Relaxed structures from a DFT study of interstitial C at the 30° Shockley partial in Ge (Fd-3m)

They can include metastable forms and reference structures, such as a clean host or a free molecule. Learned potentials proposed many of the starting structures, and made any amorphous part.

The defect in the dipole's cell (CGe576, charge -1, net moment 1 μB), relaxed in r2SCAN:
577
Lattice="21.4749 -19.7064 0.976 20.3655 19.7064 -0.8394 0 0 16.0607" pbc="T T T"
Ge 12.511 9.424 -0.341
Ge 28.772 10.255 -0.264
Ge 17.224 6.146 -0.162
Ge 26.5 6.958 -0.168
Ge 19.523 9.419 -0.151
Ge 26.473 9.409 -0.186
Ge 14.848 10.246 -0.222
Ge 14.865 12.719 -0.208
Ge 17.281 3.688 -0.089
Ge 24.255 3.683 -0.06
Ge 24.193 6.137 -0.123
Ge 19.546 6.96 -0.13
Ge 21.843 10.236 -0.142
Ge 21.848 12.695 -0.118
Ge 17.21 13.522 -0.135
Ge 24.164 13.515 -0.141
Ge 17.265 15.984 -0.065
Ge 24.201 15.972 -0.079
Ge 21.951 2.859 -0.041
Ge 19.608 16.809 -0.034
Ge 19.754 -0.416 0.094
Ge 15.201 0.405 0.078
Ge 22.055 0.403 0.076
Ge 19.893 -2.871 0.196
Ge 12.936 -0.429 0.157
Ge 12.97 -2.9 0.29
Ge 26.911 -2.865 0.274
Ge 29.309 -6.983 0.422
Ge 31.671 -3.68 0.442
Ge 33.599 -0.453 0.37
Ge 10.747 -6.301 0.468
Ge 31.633 -6.146 0.521
Ge 10.741 -3.894 0.463
Ge 8.409 -7.021 0.592
Ge 6.138 -2.892 0.704
Ge 34.01 -2.864 0.685
Ge 6.199 -0.407 0.877
Ge 3.942 0.428 0.973
Ge 41.273 -0.425 1.114
Ge 38.983 0.416 1.146
Ge 4.229 2.886 1.202
Ge 6.6 3.686 1.282
Ge 6.646 6.153 1.369
Ge 34.564 3.726 1.508
Ge 34.583 6.174 1.548
Ge 8.995 6.939 1.581
Ge 11.345 10.269 1.64
Ge 13.712 6.137 1.746
Ge 29.964 7.008 1.699
Ge 29.945 9.448 1.71
Ge 9.6 -0.651 1.796
Ge 11.436 2.811 1.754
Ge 32.251 2.996 1.825
Ge 13.756 3.671 1.834
Ge 27.674 6.148 1.828
Ge 16.04 6.962 1.827
Ge 16.025 9.427 1.798
Ge 25.314 10.227 1.828
Ge 25.312 12.677 1.846
Ge 18.463 2.862 1.942
Ge 25.432 2.862 1.948
Ge 27.728 3.691 1.895
Ge 20.715 6.137 1.887
Ge 23.029 6.954 1.882
Ge 23.002 9.409 1.862
Ge 18.355 10.24 1.851
Ge 18.367 12.703 1.874
Ge 20.695 13.52 1.897
Ge 25.574 0.406 2.037
Ge 20.776 3.68 1.952
Ge 20.744 15.98 1.965
Ge 23.069 16.806 1.952
Ge 16.292 -0.42 2.138
Ge 23.269 -0.418 2.071
Ge 30.204 -0.394 2.097
Ge 11.749 0.384 2.137
Ge 18.592 0.408 2.097
Ge 18.751 -16.816 2.192
Ge 21.076 -15.987 2.172
Ge 21.134 -13.527 2.25
Ge 21.075 -3.69 2.213
Ge 16.424 -2.875 2.228
Ge 23.39 -2.873 2.218
C 33.936 0.063 2.199
Ge 16.518 -12.693 2.308
Ge 23.461 -12.709 2.264
Ge 16.523 -10.242 2.337
Ge 23.48 -10.246 2.298
Ge 18.835 -9.421 2.295
Ge 25.81 -9.433 2.344
Ge 18.814 -6.966 2.282
Ge 25.803 -6.967 2.326
Ge 21.128 -6.147 2.27
Ge 14.131 -3.71 2.295
Ge 28.113 -3.676 2.322
Ge 14.174 -6.164 2.351
Ge 28.133 -6.146 2.404
Ge 9.581 -3.008 2.436
Ge 30.448 -2.84 2.385
Ge 30.49 -10.282 2.511
Ge 11.897 -9.461 2.467
Ge 11.883 -7.022 2.486
Ge 32.833 -6.952 2.566
Ge 7.253 -6.214 2.617
Ge 35.163 -6.102 2.746
Ge 7.276 -3.776 2.656
Ge 35.181 -3.61 2.772
Ge 7.577 0.376 2.799
Ge 32.239 0.728 2.795
Ge 37.558 -2.871 2.906
Ge 2.827 -0.428 2.974
Ge 0.543 0.417 3.027
Ge 37.703 -0.397 3.079
Ge 35.425 0.506 3.331
Ge 7.801 2.824 3.271
Ge 35.683 2.958 3.517
Ge 10.176 6.08 3.625
Ge 33.434 7.008 3.58
Ge 10.173 3.584 3.687
Ge 31.088 6.319 3.737
Ge 12.512 6.939 3.726
Ge 12.514 9.423 3.675
Ge 28.788 10.241 3.746
Ge 31.096 3.92 3.777
Ge 26.51 6.965 3.84
Ge 26.48 9.417 3.825
Ge 14.845 10.26 3.784
Ge 14.853 12.74 3.788
Ge 14.953 2.854 3.886
Ge 28.882 2.881 3.91
Ge 17.276 3.679 3.926
Ge 24.261 3.681 3.949
Ge 17.219 6.14 3.851
Ge 24.204 6.137 3.888
Ge 19.543 6.956 3.884
Ge 19.524 9.416 3.86
Ge 21.845 10.235 3.87
Ge 21.857 12.695 3.891
Ge 17.197 13.537 3.874
Ge 24.177 13.514 3.87
Ge 17.241 16.004 3.94
Ge 24.223 15.973 3.928
Ge 28.925 0.402 4.039
Ge 21.957 2.861 3.97
Ge 19.585 16.816 3.979
Ge 19.803 -0.414 4.093
Ge 26.653 -0.414 4.104
Ge 15.079 0.402 4.125
Ge 22.103 0.406 4.074
Ge 22.215 -16.817 4.168
Ge 17.632 -15.961 4.236
Ge 24.555 -15.987 4.193
Ge 17.599 -3.694 4.236
Ge 24.571 -3.694 4.25
Ge 19.902 -2.87 4.208
Ge 12.771 -0.455 4.234
Ge 17.67 -13.508 4.298
Ge 24.617 -13.526 4.275
Ge 19.985 -12.694 4.268
Ge 26.957 -12.715 4.341
Ge 19.995 -10.237 4.3
Ge 22.314 -9.423 4.302
Ge 15.347 -6.971 4.346
Ge 22.296 -6.965 4.288
Ge 24.617 -6.153 4.316
Ge 17.653 -6.148 4.291
Ge 12.973 -2.903 4.311
Ge 26.888 -2.865 4.288
Ge 13.07 -10.266 4.441
Ge 26.985 -10.244 4.367
Ge 15.368 -9.42 4.356
Ge 29.335 -6.946 4.441
Ge 29.325 -9.431 4.489
Ge 10.7 -6.172 4.489
Ge 31.672 -6.088 4.539
Ge 10.684 -3.709 4.493
Ge 31.686 -3.591 4.478
Ge 8.406 -7.019 4.606
Ge 6.184 -2.925 4.707
Ge 34.065 -2.807 4.838
Ge 6.401 -0.459 4.82
Ge 4.1 0.408 4.931
Ge 41.161 -0.413 5.126
Ge 38.849 0.423 5.162
Ge 4.254 2.877 5.202
Ge 32.243 0.715 5.264
Ge 6.615 3.68 5.275
Ge 34.398 -0.385 5.361
Ge 6.657 6.15 5.372
Ge 34.574 3.832 5.539
Ge 34.584 6.255 5.587
Ge 9.002 6.94 5.59
Ge 32.27 3.088 5.734
Ge 11.346 10.274 5.653
Ge 11.407 2.792 5.784
Ge 13.703 6.123 5.765
Ge 16.034 6.955 5.838
Ge 29.945 7.044 5.777
Ge 16.023 9.424 5.801
Ge 29.937 9.474 5.76
Ge 25.314 10.223 5.843
Ge 13.741 3.652 5.854
Ge 27.708 3.703 5.903
Ge 20.719 6.136 5.898
Ge 27.662 6.159 5.851
Ge 23.032 6.953 5.892
Ge 23.003 9.407 5.874
Ge 18.355 10.238 5.858
Ge 18.37 12.703 5.874
Ge 25.308 12.672 5.866
Ge 20.7 13.52 5.901
Ge 30.193 -0.362 6.04
Ge 18.469 2.861 5.953
Ge 25.416 2.867 5.973
Ge 20.78 3.68 5.963
Ge 20.752 15.981 5.962
Ge 23.08 16.809 5.952
Ge 16.33 -0.421 6.103
Ge 23.23 -0.417 6.121
Ge 18.621 0.407 6.078
Ge 25.519 0.411 6.105
Ge 18.742 -16.817 6.217
Ge 21.072 -15.987 6.192
Ge 21.072 -3.688 6.231
Ge 16.43 -2.876 6.235
Ge 23.383 -2.871 6.236
Ge 21.128 -13.526 6.266
Ge 16.532 -12.669 6.326
Ge 23.455 -12.703 6.282
Ge 23.479 -10.241 6.313
Ge 18.84 -9.411 6.314
Ge 18.814 -6.958 6.303
Ge 25.806 -6.96 6.34
Ge 21.127 -6.144 6.29
Ge 14.137 -3.712 6.316
Ge 28.103 -3.662 6.338
Ge 11.581 0.357 6.259
Ge 16.529 -10.223 6.356
Ge 25.811 -9.426 6.362
Ge 11.887 -7.024 6.449
Ge 14.18 -6.166 6.359
Ge 28.137 -6.134 6.418
Ge 30.434 -2.803 6.413
Ge 30.495 -10.28 6.524
Ge 11.896 -9.46 6.454
Ge 32.838 -6.945 6.586
Ge 7.248 -6.222 6.638
Ge 9.551 -3 6.584
Ge 7.255 -3.786 6.703
Ge 35.181 -6.146 6.782
Ge 35.215 -3.672 6.854
Ge 37.579 -2.877 6.949
Ge 2.879 -0.421 6.908
Ge 7.401 0.413 6.917
Ge 0.585 0.418 6.965
Ge 37.747 -0.407 7.214
Ge 9.535 -0.648 7.256
Ge 7.766 2.847 7.302
Ge 35.457 0.463 7.391
Ge 35.658 2.93 7.506
Ge 10.168 6.084 7.642
Ge 33.422 7.043 7.614
Ge 10.155 3.591 7.707
Ge 12.507 6.938 7.74
Ge 12.515 9.421 7.687
Ge 31.134 3.773 7.789
Ge 31.119 6.218 7.753
Ge 26.471 9.414 7.845
Ge 14.855 10.235 7.799
Ge 28.768 10.265 7.773
Ge 14.88 12.706 7.81
Ge 14.969 2.851 7.897
Ge 28.864 2.904 7.919
Ge 17.284 3.684 7.937
Ge 17.228 6.141 7.86
Ge 24.19 6.139 7.908
Ge 19.549 6.958 7.895
Ge 26.496 6.963 7.862
Ge 19.526 9.417 7.871
Ge 21.846 10.234 7.883
Ge 21.851 12.693 7.904
Ge 17.22 13.518 7.887
Ge 24.167 13.513 7.884
Ge 24.203 15.971 7.944
Ge 29.028 0.451 8.037
Ge 21.946 2.861 7.99
Ge 24.249 3.685 7.972
Ge 17.282 15.98 7.956
Ge 19.623 16.808 7.991
Ge 19.752 -0.415 8.125
Ge 26.737 -0.406 8.104
Ge 15.205 0.403 8.108
Ge 22.051 0.405 8.109
Ge 22.232 -16.819 8.173
Ge 24.571 -15.991 8.195
Ge 19.893 -2.869 8.227
Ge 12.939 -0.43 8.188
Ge 17.616 -15.976 8.253
Ge 17.661 -13.517 8.318
Ge 24.624 -13.528 8.281
Ge 19.98 -12.7 8.285
Ge 26.965 -12.723 8.35
Ge 19.995 -10.241 8.316
Ge 22.315 -9.423 8.319
Ge 22.299 -6.964 8.303
Ge 17.642 -6.144 8.31
Ge 24.622 -6.148 8.332
Ge 17.59 -3.689 8.254
Ge 24.57 -3.687 8.266
Ge 12.972 -2.9 8.32
Ge 26.89 -2.861 8.308
Ge 26.987 -10.25 8.379
Ge 15.361 -9.419 8.376
Ge 15.335 -6.97 8.367
Ge 13.046 -10.223 8.469
Ge 29.325 -9.433 8.502
Ge 29.33 -6.947 8.457
Ge 10.748 -6.301 8.498
Ge 10.742 -3.895 8.493
Ge 31.669 -3.592 8.499
Ge 8.407 -7.014 8.626
Ge 31.665 -6.09 8.555
Ge 6.14 -2.895 8.728
Ge 34.044 -2.825 8.87
Ge 6.204 -0.409 8.89
Ge 3.948 0.429 8.979
Ge 41.315 -0.427 9.117
Ge 39.039 0.418 9.162
Ge 4.233 2.886 9.227
Ge 34.246 -0.374 9.349
Ge 6.602 3.686 9.309
Ge 6.648 6.154 9.397
Ge 34.564 3.784 9.554
Ge 34.581 6.22 9.59
Ge 8.997 6.938 9.609
Ge 11.348 10.267 9.665
Ge 9.596 -0.652 9.823
Ge 11.436 2.808 9.784
Ge 32.261 3.016 9.802
Ge 13.714 6.131 9.774
Ge 16.045 6.949 9.85
Ge 29.947 7.038 9.756
Ge 16.034 9.409 9.817
Ge 29.936 9.471 9.758
Ge 13.757 3.667 9.863
Ge 27.711 3.705 9.933
Ge 20.714 6.139 9.918
Ge 27.663 6.16 9.865
Ge 23.028 6.956 9.915
Ge 23.001 9.411 9.893
Ge 18.361 10.232 9.875
Ge 25.313 10.229 9.86
Ge 18.378 12.692 9.896
Ge 25.31 12.68 9.877
Ge 20.704 13.514 9.922
Ge 18.462 2.864 9.974
Ge 25.419 2.868 9.985
Ge 20.775 3.682 9.985
Ge 20.757 15.973 9.99
Ge 23.08 16.804 9.978
Ge 23.25 -0.416 10.115
Ge 30.098 -0.383 10.101
Ge 18.594 0.41 10.132
Ge 25.545 0.411 10.092
Ge 18.771 -16.816 10.222
Ge 21.091 -15.984 10.199
Ge 21.071 -3.689 10.245
Ge 16.294 -0.418 10.171
Ge 11.747 0.382 10.166
Ge 21.139 -13.525 10.279
Ge 16.525 -12.682 10.345
Ge 23.465 -12.707 10.294
Ge 23.482 -10.245 10.328
Ge 18.837 -9.417 10.327
Ge 18.814 -6.963 10.314
Ge 21.126 -6.145 10.302
Ge 14.132 -3.707 10.327
Ge 16.425 -2.873 10.261
Ge 23.383 -2.871 10.252
Ge 16.525 -10.233 10.37
Ge 25.811 -9.431 10.375
Ge 25.801 -6.967 10.356
Ge 14.173 -6.16 10.384
Ge 28.13 -6.144 10.437
Ge 28.09 -3.677 10.356
Ge 30.411 -2.817 10.437
Ge 32.253 0.653 10.414
Ge 30.493 -10.281 10.539
Ge 11.893 -9.448 10.51
Ge 11.881 -7.012 10.524
Ge 9.58 -3.008 10.466
Ge 32.845 -6.953 10.595
Ge 7.251 -6.211 10.652
Ge 7.273 -3.773 10.688
Ge 35.197 -6.169 10.782
Ge 35.245 -3.702 10.849
Ge 7.568 0.374 10.826
Ge 37.614 -2.898 10.947
Ge 2.86 -0.43 10.986
Ge 0.589 0.417 11.033
Ge 37.917 -0.438 11.149
Ge 35.666 0.405 11.203
Ge 7.798 2.821 11.3
Ge 35.704 2.881 11.489
Ge 33.432 7.009 11.625
Ge 10.171 3.58 11.715
Ge 10.175 6.075 11.653
Ge 12.515 9.412 11.701
Ge 31.113 3.877 11.789
Ge 31.095 6.286 11.759
Ge 12.511 6.931 11.752
Ge 14.857 10.218 11.808
Ge 28.783 10.248 11.791
Ge 14.882 12.68 11.817
Ge 14.952 2.854 11.918
Ge 28.881 2.884 11.932
Ge 17.218 6.141 11.884
Ge 24.2 6.14 11.924
Ge 19.542 6.957 11.916
Ge 26.505 6.97 11.879
Ge 19.523 9.417 11.892
Ge 26.475 9.421 11.861
Ge 21.844 10.235 11.903
Ge 21.856 12.695 11.925
Ge 17.216 13.507 11.903
Ge 24.175 13.515 11.903
Ge 21.955 2.863 12.006
Ge 17.275 3.68 11.959
Ge 24.257 3.684 11.988
Ge 17.275 15.966 11.978
Ge 24.223 15.974 11.962
Ge 19.612 16.804 12.009
Ge 19.801 -0.412 12.133
Ge 26.665 -0.412 12.14
Ge 22.1 0.408 12.12
Ge 28.938 0.413 12.099
Ge 22.226 -16.817 12.196
Ge 24.562 -15.986 12.222
Ge 19.901 -2.868 12.242
Ge 15.077 0.402 12.157
Ge 17.639 -15.983 12.258
Ge 17.672 -13.525 12.329
Ge 24.621 -13.525 12.304
Ge 19.986 -12.702 12.297
Ge 19.993 -10.243 12.33
Ge 22.313 -9.426 12.332
Ge 22.294 -6.967 12.318
Ge 24.615 -6.154 12.347
Ge 17.652 -6.148 12.323
Ge 17.598 -3.694 12.268
Ge 24.566 -3.695 12.282
Ge 12.972 -2.901 12.343
Ge 26.88 -2.864 12.326
Ge 12.768 -0.454 12.266
Ge 26.96 -12.715 12.371
Ge 26.987 -10.245 12.396
Ge 15.367 -9.42 12.389
Ge 15.346 -6.97 12.379
Ge 13.068 -10.265 12.48
Ge 29.326 -9.433 12.517
Ge 29.339 -6.949 12.469
Ge 10.697 -6.166 12.526
Ge 10.681 -3.704 12.527
Ge 31.701 -3.596 12.5
Ge 8.402 -7.012 12.645
Ge 31.678 -6.093 12.563
Ge 6.182 -2.923 12.741
Ge 34.102 -2.847 12.846
Ge 6.398 -0.457 12.855
Ge 4.095 0.406 12.968
Ge 32.386 0.606 12.985
Ge 34.568 -0.42 13.181
Ge 41.277 -0.43 13.15
Ge 39.012 0.41 13.2
Ge 4.252 2.875 13.235
Ge 6.613 3.676 13.306
Ge 6.654 6.145 13.403
Ge 34.604 3.748 13.545
Ge 34.597 6.191 13.599
Ge 9 6.933 13.618
Ge 32.311 2.958 13.686
Ge 11.344 10.26 13.676
Ge 11.404 2.793 13.815
Ge 13.701 6.124 13.797
Ge 29.96 7.011 13.806
Ge 16.023 9.42 13.844
Ge 29.944 9.45 13.789
Ge 13.738 3.652 13.885
Ge 27.718 3.698 13.934
Ge 20.716 6.138 13.932
Ge 27.667 6.153 13.882
Ge 16.033 6.953 13.874
Ge 23.029 6.955 13.927
Ge 22.999 9.409 13.908
Ge 18.355 10.234 13.896
Ge 25.311 10.225 13.878
Ge 18.372 12.696 13.918
Ge 25.305 12.675 13.901
Ge 20.7 13.518 13.939
Ge 30.339 -0.377 14.013
Ge 18.466 2.864 13.987
Ge 25.426 2.864 14.005
Ge 20.778 3.682 13.998
Ge 20.755 15.978 14.005
Ge 23.081 16.809 13.99
Ge 16.326 -0.421 14.136
Ge 18.616 0.409 14.113
Ge 18.76 -16.823 14.246
Ge 21.08 -15.986 14.22
Ge 23.25 -0.417 14.16
Ge 25.549 0.408 14.151
Ge 21.134 -13.527 14.297
Ge 23.459 -12.703 14.312
Ge 23.481 -10.242 14.343
Ge 18.837 -9.419 14.344
Ge 18.813 -6.964 14.333
Ge 21.126 -6.146 14.32
Ge 14.136 -3.713 14.347
Ge 21.073 -3.689 14.263
Ge 16.428 -2.876 14.267
Ge 23.386 -2.872 14.271
Ge 11.576 0.358 14.29
Ge 16.53 -12.688 14.353
Ge 16.527 -10.237 14.384
Ge 25.811 -9.428 14.392
Ge 25.807 -6.962 14.368
Ge 14.178 -6.166 14.39
Ge 28.138 -6.139 14.445
Ge 28.116 -3.666 14.359
Ge 30.454 -2.826 14.442
Ge 11.896 -9.463 14.489
Ge 11.885 -7.026 14.482
Ge 30.491 -10.289 14.553
Ge 32.834 -6.965 14.612
Ge 9.548 -2.996 14.618
Ge 7.243 -6.217 14.674
Ge 7.252 -3.782 14.738
Ge 35.194 -6.205 14.782
Ge 35.236 -3.759 14.839
Ge 37.592 -2.911 14.961
Ge 2.888 -0.422 14.963
Ge 0.597 0.412 15.031
Ge 7.393 0.414 14.957
Ge 37.862 -0.447 15.173
Ge 9.53 -0.645 15.292
Ge 35.591 0.337 15.284
Ge 7.764 2.847 15.335
Ge 35.672 2.818 15.513
Ge 33.438 7.004 15.628
Ge 10.153 3.591 15.739
Ge 10.166 6.085 15.674
Ge 31.178 3.672 15.79
Ge 31.15 6.143 15.762
Ge 12.505 6.94 15.772
Ge 14.966 2.854 15.929
Ge 28.885 2.883 15.94
Ge 29.159 0.44 16.05
Ge 26.827 -0.408 16.127
Ge 22.226 -16.822 16.208
Ge 24.565 -15.995 16.229
Ge 17.599 -15.995 16.275
Ge 17.66 -13.534 16.345
Ge 24.619 -13.535 16.313
Ge 19.977 -12.707 16.314
Ge 19.994 -10.247 16.345
Ge 22.315 -9.424 16.348
Ge 22.303 -6.964 16.333
Ge 17.641 -6.149 16.339
Ge 17.59 -3.693 16.284
Ge 24.584 -3.685 16.295
Ge 26.958 -12.734 16.381
Ge 26.977 -10.266 16.409
Ge 15.361 -9.429 16.402
Ge 15.335 -6.978 16.395
Ge 24.627 -6.147 16.36
Ge 13.052 -10.253 16.49
Ge 29.31 -9.457 16.531
